Calculated properties

formula & case & functional & remark & out-of-plane polarization in the film's middle as a share of the bulk's [%] \\
\hline
shorted capacitor of polar (Pca21) Hf0.5Zr0.5O2 (001) on Ti-ended TiN(111) and under Nb-ended NbN(111) & 8 cation planes thick, ordered alloy, rock-salt TiN and rock-salt NbN strained to fit the film, abrupt single-domain model, polarization counted from cubic fluorite, polarized toward the top interface & r2SCAN+rVV10 & not checked against measurements; an electrode reconstructed & 90 \\
capacitor stack at 0 V (film: wurtzite Zn0.67Mg0.33O (0001), both electrodes: Ti (0001)) & single-domain film of 8 cation layers, zigzag-chain ordering of the minority cation, hcp Ti coherently strained to the film & r2SCAN+rVV10 & not checked against measurements; an electrode reconstructed; an interface reacted; a band edge is near the Fermi level in r2SCAN+rVV10, so carriers may spill into the film & 101 \\
orthorhombic (Pca2_1) Hf0.5Zr0.5O2(001) ferroelectric capacitor with Mo(110) electrodes at zero bias & 8 cation planes thick, ordered alloy, bcc Mo strained to fit the film, single domain, polarization counted from cubic fluorite, with Ge in place of all the outermost cations at its top interface, polarized toward the top interface & r2SCAN+rVV10 & not checked against measurements; an interface reacted & 91 \\
orthorhombic (Pca2_1) HfO2(001) ferroelectric capacitor with W(110) electrodes at zero bias & 8 cation planes thick, bcc W strained to fit the film, abrupt single-domain model, polarization counted from cubic fluorite, with 1 O added for each outermost cation at its top interface, polarized away from the top interface & r2SCAN+rVV10 & not checked against measurements & 103 \\
tetragonal PbTiO3(001) thin film (space group P4mm) with aluminum (001) top and bottom electrodes shorted together & 16 cation planes thick, ending in TiO2 below and PbO above, fcc Al strained to fit the film, abrupt single-domain model, polarized away from the top interface & r2SCAN+rVV10 & not checked against measurements; an electrode reconstructed; carriers spilled into the film in r2SCAN+rVV10, so barriers and fields reflect a pinned band edge, not the interface & 76 \\
orthorhombic (Pca2_1) HfO2(001) ferroelectric capacitor with Mo(110) electrodes at zero bias & 8 cation planes thick, bcc Mo strained to fit the film, abrupt single-domain model, polarization counted from cubic fluorite, with 1/2 O removed for each outermost cation at its top interface, polarized toward the top interface & r2SCAN+rVV10 & not checked against measurements & 88 \\
a shorted capacitor of polar (Pca21) Hf0.5Zr0.5O2 (001) between Si-ended CoSi2(001) electrodes & 8 cation planes thick, ordered alloy, fluorite-type CoSi2 strained to fit the film, abrupt single-domain model, polarization counted from cubic fluorite, with 1/2 F added for each outermost cation at its top interface, polarized toward the top interface & r2SCAN+rVV10 & not checked against measurements; the electrode is strained by up to 5.1% & 100 \\
wurtzite-phase GaN(0001) capacitor with IrO2-terminated SrIrO3(001) top and bottom electrodes shorted together & 8 cation planes, cubic perovskite SrIrO3 electrodes strained to the film, single domain & r2SCAN+rVV10 & not checked against measurements; an electrode reconstructed; an interface reacted & 100 \\
a shorted capacitor of wurtzite Zn0.67Mg0.33O (0001) between Rh(111) electrodes & 8 cation planes thick, ordered alloy with zigzag chains of the rarer cation, fcc Rh strained to fit the film, abrupt single-domain model & r2SCAN+rVV10 & not checked against measurements; a band edge is near the Fermi level in r2SCAN+rVV10, so carriers may spill into the film & 102 \\